DFT results

MACE-MPA-0 (machine-learned potential) predicts that C2 Hf1 W1 (space group No. 166) (+2% uniaxial strain along [1-100]) has an energy relative to the unstrained structure of 5.752 meV/atom and an applied uniaxial stress (σ > 0 for tension) of 8.232 GPa. GFN1-xTB (tight binding) gives C3 N1 Ti4 (space group No. 166) (-3% biaxial strain in the (0001) plane, other dimensions held) an energy relative to the unstrained structure of 34.95 meV/atom and a mean in-plane normal stress in the tension-positive convention of -21.02 GPa. SevenNet-0 (machine-learned potential) gives C2 Ta1 Ti1 (space group No. 166) (+0.8% uniaxial strain along [1-100]) an energy relative to the unstrained structure of 0.650 meV/atom and an applied uniaxial stress (σ > 0 for tension) of 2.408 GPa. DFT (PBEsol) gives BaB2ZrO6 (space group R-3) (-2% biaxial strain in the (0001) plane) an energy relative to the unstrained structure of 6.473 meV/atom and a mean in-plane normal stress in the tension-positive convention of -3.740 GPa. MACE-MPA-0 (machine-learned potential) gives Ge1 O4 Sn2 Zn1 (space group No. 8) (+2.4% biaxial strain in the (100) plane, other dimensions held) an energy relative to the unstrained structure of 7.973 meV/atom and a mean in-plane normal stress in the tension-positive convention of 2.976 GPa. PET-MAD-S 1.6 (machine-learned potential) gives Mn1 P2 V1 (space group No. 31) (-3% uniaxial strain along [100], other dimensions held) an energy relative to the unstrained structure of 10.59 meV/atom and an applied uniaxial stress (σ > 0 for tension) of -9.574 GPa. PET-OMat-S (machine-learned potential) gives a 2D sheet of O1 Pb1 (+2% uniaxial strain along a shortest lattice vector) an energy relative to the unstrained structure of 0.521 meV/atom and a uniaxial membrane stress (negative in compression) of 0.141 N/m. GFN1-xTB (tight binding) gives delta′-Ti2N (-3% biaxial strain in the (001) plane) an energy relative to the unstrained structure of 16.88 meV/atom and a mean in-plane normal stress in the tension-positive convention of -8.070 GPa. MEAM (force field) gives C1 Si3 (space group No. 115) (+6.75% shear strain between [100] and [001]) an energy relative to the unstrained structure of 18.61 meV/atom and a shear stress σs of 5.797 GPa. DFT (PBE) predicts that SnSi2Ge3 (space group I-4m2) (+3% biaxial strain in the (001) plane) (remark: doubtful) has an energy relative to the unstrained structure of 14.59 meV/atom. MACE-MPA-0 (machine-learned potential) predicts that Co1 Ni1 Si4 (space group No. 141) (+1.6% uniaxial strain along [110], other dimensions held) has an energy relative to the unstrained structure of 2.998 meV/atom and an applied uniaxial stress (σ > 0 for tension) of 4.449 GPa. DFT (PBEsol) gives PdNi3Sn4 (space group Pm) (+1% biaxial strain in the (100) plane) (remark: doubtful) an energy relative to the unstrained structure of 0.955 meV/atom. DFT (PBE) gives SnOS (space group P213) (+3% uniaxial strain along [110]) an energy relative to the unstrained structure of 1.524 meV/atom and an applied uniaxial stress (σ > 0 for tension) of 0.929 GPa. DFT (PBEsol) gives Al1 Ga3 O6 (space group No. 8) (+2.25% shear strain between [100] and [010]) an energy relative to the unstrained structure of 1.591 meV/atom and a shear stress σs of 2.227 GPa. PET-MAD-S 1.6 (machine-learned potential) predicts that Ga1 N3 Sc2 (space group No. 164) (+2.4% biaxial strain in the (0001) plane, other dimensions held) has an energy relative to the unstrained structure of 20.41 meV/atom and a mean in-plane normal stress in the tension-positive convention of 12.09 GPa. Stillinger-Weber (force field) gives Hg2 S3 Se1 Zn2 (space group No. 25) (-1.6% uniaxial strain along [100]) an energy relative to the unstrained structure of 1.457 meV/atom and an applied uniaxial stress (σ > 0 for tension) of -1.232 GPa. PET-OMat-S (machine-learned potential) gives Na2Mn2AsSb (space group P4mm) (+1.2% uniaxial strain along [110]) (remark: doubtful: it relaxed to a cell whose proportions differ from the given one's by over 8%) an energy relative to the unstrained structure of 0.223 meV/atom and an applied uniaxial stress (σ > 0 for tension) of 0.381 GPa. PET-MAD-S 1.6 (machine-learned potential) predicts that gamma-CuBr (space group No. 216) (-0.8% uniaxial strain along [110]) has an energy relative to the unstrained structure of 0.154 meV/atom and an applied uniaxial stress (σ > 0 for tension) of -0.264 GPa. DFT (PBEsol) gives Co4 Ga1 Ge3 (space group No. 146) (+2% biaxial strain in the (11-20) plane) (remark: doubtful) an energy relative to the unstrained structure of 8.597 meV/atom. r2SCAN meta-GGA gives As1 Ga1 In1 P1 (space group No. 6) (-1.5% biaxial strain in the (100) plane) an energy relative to the unstrained structure of 5.471 meV/atom and a mean in-plane normal stress in the tension-positive convention of -2.462 GPa. SevenNet-l3i5 (machine-learned potential) gives Hf1 La1 O6 Rb1 Zr1 (space group No. 8) (+3% shear strain between [010] and [001]) an energy relative to the unstrained structure of 2.571 meV/atom and a shear stress σs of 2.047 GPa. DFT (PBEsol) gives SnSiO4 (space group C2/m) (+2% biaxial strain in the (100) plane, other dimensions held) an energy relative to the unstrained structure of 3.841 meV/atom and a mean in-plane normal stress in the tension-positive convention of 1.560 GPa. MACE-MPA-0 (machine-learned potential) predicts that Si3GeSn2 (space group Imm2) (+1% biaxial strain in the (001) plane) has an energy relative to the unstrained structure of 1.054 meV/atom and a mean in-plane normal stress in the tension-positive convention of 0.658 GPa. PET-OMat-S (machine-learned potential) predicts that cubic perovskite CaTiO3 (+1% biaxial strain in the (001) plane) has an energy relative to the unstrained structure of 2.588 meV/atom and a mean in-plane normal stress in the tension-positive convention of 3.456 GPa. CHGNet 0.3.0 (machine-learned potential) predicts that Al2 As1 Sb1 (space group No. 160) (+2% biaxial strain in the (11-20) plane, other dimensions held) has an energy relative to the unstrained structure of 6.501 meV/atom and a mean in-plane normal stress in the tension-positive convention of 1.799 GPa. SevenNet-l3i5 (machine-learned potential) predicts that Co1 Fe7 (space group No. 229) (+2% biaxial strain in the (001) plane, other dimensions held) has an energy relative to the unstrained structure of 15.29 meV/atom and a mean in-plane normal stress in the tension-positive convention of 9.909 GPa. DFT (PBEsol) gives In1 N4 Sc2 Y1 (space group No. 139) (+2.25% uniaxial strain along [100], other dimensions held) an energy relative to the unstrained structure of 5.864 meV/atom and an applied uniaxial stress (σ > 0 for tension) of 6.699 GPa. DFT (PBEsol) gives As1 Mg1 Na1 (space group No. 129) (-0.5% uniaxial strain along [100]) an energy relative to the unstrained structure of 0.173 meV/atom and an applied uniaxial stress (σ > 0 for tension) of -0.380 GPa. PET-OMat-S (machine-learned potential) gives Cu2 In1 La1 (space group No. 225) (-3% uniaxial strain along [111]) an energy relative to the unstrained structure of 3.588 meV/atom and an applied uniaxial stress (σ > 0 for tension) of -2.184 GPa. DFT (PBE) predicts that Cs2HgO2 (space group I4/mmm) (-1% biaxial strain in the (001) plane) has an energy relative to the unstrained structure of 0.670 meV/atom and a mean in-plane normal stress in the tension-positive convention of -0.258 GPa. WC gives rhombohedral BaTiO3 (+2% biaxial strain in the (0001) plane) an energy relative to the unstrained structure of 10.44 meV/atom and a mean in-plane normal stress in the tension-positive convention of 6.211 GPa. MACE-MPA-0 (machine-learned potential) gives F3 La2 Lu2 N3 (space group No. 6) (+2% biaxial strain in the (001) plane, other dimensions held) an energy relative to the unstrained structure of 6.666 meV/atom and a mean in-plane normal stress in the tension-positive convention of 3.103 GPa.